N_O near the a-HfO<sub>2</sub>/a-In<sub>2</sub>O<sub>3</sub> interface, a-In<sub>2</sub>O<sub>3</sub> side of interface 1, d = 5.5 Å
functional: DFT (r2SCAN)
remark: one site in one model; shallow levels aren't counted; includes a wider rearrangement of the stack; a lower state of another sort isn't counted
equilibrium charge state for E<sub>F</sub> = E<sub>VBM</sub> of a-In<sub>2</sub>O<sub>3</sub>: 7 e
stable charge q with the Fermi energy at the amorphous In<sub>2</sub>O<sub>3</sub> conduction-band edge: 5 e